r2SCAN gives Ba3AgSn3 [C2/m] a shortest Sn–Sn bond length of 2.84 Å, a nearest-neighbour bond length d(Ag–Sn) of 2.93 Å and a nearest-neighbour bond length d(Ba–Sn) of 3.52 Å.
r2SCAN with spin–orbit coupling predicts that BaPtUO6 [P-31c] has a spin splitting ΔEVB of 0.00 meV, a k-linear spin-splitting coefficient of the valence band of 0.00 eV Å, a spin splitting ΔCB of 0.00 meV and a conduction-band spin-splitting coefficient α of 0.00 eV Å.
r2SCAN gives Ta2NbRh9 [P4/mmm] a nearest-neighbour bond length d(Nb–Rh) of 2.73 Å, a shortest Rh–Rh bond length of 2.73 Å and a nearest-neighbour bond length d(Ta–Rh) of 2.73 Å.
r2SCAN predicts that Ti2NbC2 [C2/c] has an elastic shear modulus of 128 GPa, a modulus of elasticity in tension of 316 GPa, a Poisson ratio of 0.23, a density ρ of 5.63 g/cm³, a bulk modulus (K) of 192 GPa and a universal elastic anisotropy index of 0.39.